Relaxed structures from a DFT study of CH3OH adsorbed on Rh(111) precovered with 11.9 F per nm²

They can include metastable forms and reference structures, such as a clean host or a free molecule. Learned potentials proposed many of the starting structures, and made any amorphous part.

A slab (CF12H4ORh64), relaxed in rev-vdW-DF2 with the first 32 atoms held:
82
Lattice="10.7803 0 0 -5.3901 9.336 0 0 0 25" pbc="T T F"
Rh 0 1.556 6
Rh 2.695 1.556 6
Rh 5.39 1.556 6
Rh 8.085 1.556 6
Rh -1.347 3.89 6
Rh 1.347 3.89 6
Rh 4.043 3.89 6
Rh 6.738 3.89 6
Rh -2.695 6.224 6
Rh 0 6.224 6
Rh 2.695 6.224 6
Rh 5.39 6.224 6
Rh -4.043 8.558 6
Rh -1.348 8.558 6
Rh 1.348 8.558 6
Rh 4.043 8.558 6
Rh 1.347 0.778 8.2
Rh 4.043 0.778 8.2
Rh 6.738 0.778 8.2
Rh 9.433 0.778 8.2
Rh 0 3.112 8.2
Rh 2.695 3.112 8.2
Rh 5.39 3.112 8.2
Rh 8.085 3.112 8.2
Rh -1.347 5.446 8.2
Rh 1.347 5.446 8.2
Rh 4.043 5.446 8.2
Rh 6.738 5.446 8.2
Rh -2.695 7.78 8.2
Rh 0 7.78 8.2
Rh 2.695 7.78 8.2
Rh 5.39 7.78 8.2
Rh -4.046 7.01 10.343
Rh -1.329 2.329 10.401
Rh 1.341 2.334 10.408
Rh 4.015 2.331 10.382
Rh 6.737 2.332 10.413
Rh -2.688 4.687 10.393
Rh 0.001 4.672 10.4
Rh 2.687 4.675 10.397
Rh 5.388 4.68 10.395
Rh -1.354 7.001 10.414
Rh 1.345 6.989 10.409
Rh 4.043 7.004 10.411
Rh -5.383 9.333 10.356
Rh -2.713 9.33 10.357
Rh -0.014 9.31 10.378
Rh 2.706 9.326 10.398
Rh 2.697 1.592 12.532
Rh 5.389 1.553 12.502
Rh 8.037 1.569 12.546
Rh 6.727 3.842 12.547
Rh -1.343 3.901 12.528
Rh 1.353 3.904 12.55
Rh 4.041 3.888 12.526
Rh -2.663 6.211 12.525
Rh 2.7 6.217 12.548
Rh 5.371 6.198 12.524
Rh -1.311 8.549 12.518
Rh 1.345 8.548 12.531
Rh 4.003 8.549 12.532
Rh -4.048 8.561 12.492
Rh 0.012 1.601 12.552
Rh 0.009 6.225 12.609
F 4.195 0.827 14.095
F 9.354 0.831 14.072
F 1.371 1.095 14.127
F 6.75 5.358 14.075
F -2.598 7.747 14.091
F 5.314 7.75 14.07
F 6.918 2.43 14.169
F 4.197 3.779 14.418
F -1.473 3.857 14.437
F 2.884 6.305 14.438
F 1.318 8.744 14.432
F 1.308 3.884 14.506
O 0.189 6.105 14.659
H 0.587 5.189 14.835
H -0.7 7.672 15.666
H -1.586 6.091 15.78
C -0.607 6.588 15.768
H -0.039 6.348 16.678

A slab (CF12H4ORh64), relaxed in rev-vdW-DF2 with the first 32 atoms held:
82
Lattice="10.7803 0 0 -5.3901 9.336 0 0 0 25" pbc="T T F"
Rh 0 1.556 6
Rh 2.695 1.556 6
Rh 5.39 1.556 6
Rh 8.085 1.556 6
Rh -1.347 3.89 6
Rh 1.347 3.89 6
Rh 4.043 3.89 6
Rh 6.738 3.89 6
Rh -2.695 6.224 6
Rh 0 6.224 6
Rh 2.695 6.224 6
Rh 5.39 6.224 6
Rh -4.043 8.558 6
Rh -1.348 8.558 6
Rh 1.348 8.558 6
Rh 4.043 8.558 6
Rh 1.347 0.778 8.2
Rh 4.043 0.778 8.2
Rh 6.738 0.778 8.2
Rh 9.433 0.778 8.2
Rh 0 3.112 8.2
Rh 2.695 3.112 8.2
Rh 5.39 3.112 8.2
Rh 8.085 3.112 8.2
Rh -1.347 5.446 8.2
Rh 1.347 5.446 8.2
Rh 4.043 5.446 8.2
Rh 6.738 5.446 8.2
Rh -2.695 7.78 8.2
Rh 0 7.78 8.2
Rh 2.695 7.78 8.2
Rh 5.39 7.78 8.2
Rh 1.345 2.352 10.345
Rh -0.001 4.67 10.345
Rh 1.344 7.002 10.344
Rh 2.709 0.005 10.425
Rh 10.773 0 10.425
Rh -1.344 2.344 10.408
Rh 4.041 2.343 10.418
Rh 6.744 2.331 10.394
Rh -2.69 4.667 10.413
Rh 2.68 4.673 10.365
Rh 5.379 4.664 10.411
Rh -1.334 6.992 10.364
Rh 4.023 6.992 10.354
Rh 6.737 6.985 10.43
Rh 0.007 9.333 10.416
Rh 2.686 9.329 10.41
Rh -0.025 1.552 12.529
Rh 2.725 1.565 12.537
Rh 8.089 1.555 12.54
Rh 1.337 3.893 12.479
Rh 4.072 3.877 12.541
Rh 6.735 3.868 12.548
Rh 0.007 6.221 12.481
Rh 2.687 6.229 12.483
Rh -4.032 8.552 12.489
Rh -1.312 8.583 12.538
Rh 4.026 8.586 12.537
Rh 5.384 1.563 12.594
Rh -1.391 3.879 12.557
Rh -2.704 6.18 12.555
Rh 5.399 6.186 12.551
Rh 1.337 8.603 12.559
F 1.38 0.791 14.091
F -0.12 3.011 14.094
F 2.935 2.976 14.141
F 4.338 5.284 14.148
F 1.286 5.532 14.078
F -2.651 7.762 14.093
F 5.388 7.761 14.078
F 2.723 8.023 14.115
F -1.722 5.24 14.163
F -0.009 8.205 14.174
F 8.242 1.515 14.449
F 6.677 3.849 14.521
O 5.533 1.646 14.662
H 6.032 2.509 14.856
H 3.917 0.532 15.351
C 4.628 1.271 15.733
H 4.096 2.158 16.096
H 5.241 0.812 16.521

A slab (CF12H4ORh64), relaxed in rev-vdW-DF2 with the first 32 atoms held:
82
Lattice="10.7803 0 0 -5.3901 9.336 0 0 0 25" pbc="T T F"
Rh 0 1.556 6
Rh 2.695 1.556 6
Rh 5.39 1.556 6
Rh 8.085 1.556 6
Rh -1.347 3.89 6
Rh 1.347 3.89 6
Rh 4.043 3.89 6
Rh 6.738 3.89 6
Rh -2.695 6.224 6
Rh 0 6.224 6
Rh 2.695 6.224 6
Rh 5.39 6.224 6
Rh -4.043 8.558 6
Rh -1.348 8.558 6
Rh 1.348 8.558 6
Rh 4.043 8.558 6
Rh 1.347 0.778 8.2
Rh 4.043 0.778 8.2
Rh 6.738 0.778 8.2
Rh 9.433 0.778 8.2
Rh 0 3.112 8.2
Rh 2.695 3.112 8.2
Rh 5.39 3.112 8.2
Rh 8.085 3.112 8.2
Rh -1.347 5.446 8.2
Rh 1.347 5.446 8.2
Rh 4.043 5.446 8.2
Rh 6.738 5.446 8.2
Rh -2.695 7.78 8.2
Rh 0 7.78 8.2
Rh 2.695 7.78 8.2
Rh 5.39 7.78 8.2
Rh -4.048 7.01 10.342
Rh -1.33 2.328 10.398
Rh 1.343 2.332 10.41
Rh 4.018 2.327 10.391
Rh 6.735 2.331 10.413
Rh -2.688 4.686 10.388
Rh 0.003 4.673 10.399
Rh 2.686 4.673 10.397
Rh 5.383 4.683 10.389
Rh -1.355 7.002 10.412
Rh 1.342 6.99 10.409
Rh 4.041 7.004 10.41
Rh -5.385 9.331 10.355
Rh -2.714 9.329 10.358
Rh -0.018 9.315 10.386
Rh 2.704 9.321 10.393
Rh 0.005 1.6 12.548
Rh 2.692 1.591 12.538
Rh 5.41 1.565 12.525
Rh 8.053 1.575 12.533
Rh -1.344 3.9 12.527
Rh 1.353 3.903 12.55
Rh 4.041 3.889 12.525
Rh 6.74 3.858 12.531
Rh -2.666 6.207 12.521
Rh 2.697 6.217 12.548
Rh 5.369 6.198 12.525
Rh -1.318 8.542 12.519
Rh 1.342 8.548 12.531
Rh 4.001 8.547 12.534
Rh -4.052 8.56 12.492
Rh 0.008 6.224 12.609
F 4.149 0.823 14.083
F 9.332 0.828 14.077
F 1.354 1.095 14.128
F 6.738 5.343 14.08
F -2.602 7.737 14.091
F 5.311 7.75 14.072
F 6.774 2.335 14.152
F -1.509 3.838 14.437
F 4.193 3.785 14.416
F 2.873 6.305 14.438
F 1.302 8.736 14.431
F 1.301 3.883 14.508
O 0.178 6.094 14.659
H 0.583 5.179 14.834
H -0.73 7.651 15.664
H -1.595 6.059 15.784
C -0.622 6.568 15.768
H -0.05 6.336 16.676

A slab (CF12H4ORh64), relaxed in rev-vdW-DF2 with the first 32 atoms held:
82
Lattice="10.7803 0 0 -5.3901 9.336 0 0 0 25" pbc="T T F"
Rh 0 1.556 6
Rh 2.695 1.556 6
Rh 5.39 1.556 6
Rh 8.085 1.556 6
Rh -1.347 3.89 6
Rh 1.347 3.89 6
Rh 4.043 3.89 6
Rh 6.738 3.89 6
Rh -2.695 6.224 6
Rh 0 6.224 6
Rh 2.695 6.224 6
Rh 5.39 6.224 6
Rh -4.043 8.558 6
Rh -1.348 8.558 6
Rh 1.348 8.558 6
Rh 4.043 8.558 6
Rh 1.347 0.778 8.2
Rh 4.043 0.778 8.2
Rh 6.738 0.778 8.2
Rh 9.433 0.778 8.2
Rh 0 3.112 8.2
Rh 2.695 3.112 8.2
Rh 5.39 3.112 8.2
Rh 8.085 3.112 8.2
Rh -1.347 5.446 8.2
Rh 1.347 5.446 8.2
Rh 4.043 5.446 8.2
Rh 6.738 5.446 8.2
Rh -2.695 7.78 8.2
Rh 0 7.78 8.2
Rh 2.695 7.78 8.2
Rh 5.39 7.78 8.2
Rh 0.025 0.005 10.38
Rh 2.693 0.001 10.413
Rh 1.357 2.343 10.401
Rh 4.031 2.336 10.398
Rh -1.349 2.351 10.398
Rh 6.728 2.353 10.388
Rh -2.701 4.682 10.352
Rh -0.005 4.669 10.408
Rh 2.691 4.656 10.407
Rh 5.385 4.667 10.417
Rh -4.037 6.999 10.353
Rh -1.367 6.997 10.359
Rh 1.33 6.994 10.397
Rh 4.052 6.975 10.376
Rh -0.022 9.326 10.392
Rh 2.695 9.334 10.408
Rh 8.104 1.508 12.546
Rh 0.001 1.563 12.531
Rh 5.392 1.551 12.514
Rh -1.326 3.873 12.527
Rh 1.354 3.887 12.547
Rh 6.699 3.872 12.522
Rh -2.709 6.229 12.503
Rh 0.027 6.21 12.526
Rh 2.695 6.216 12.524
Rh 5.339 6.207 12.531
Rh -4.059 8.602 12.539
Rh -1.349 8.597 12.538
Rh 1.401 8.566 12.544
Rh 4.049 8.554 12.488
Rh 2.695 1.572 12.555
Rh 4.026 3.881 12.636
F 8.038 3.029 14.067
F -1.213 5.374 14.086
F 6.617 5.413 14.09
F 0.062 7.861 14.066
F 5.238 7.862 14.094
F -2.708 7.97 14.094
F 7.843 0.146 14.169
F -0.193 1.467 14.421
F 1.19 3.982 14.439
F 2.665 6.508 14.419
F 2.687 1.448 14.457
F 5.48 1.533 14.479
O 4.4 3.756 14.691
H 4.798 2.827 14.793
H 3.2 5.063 15.766
C 3.626 4.066 15.886
H 2.845 3.311 16.028
H 4.351 4.053 16.714
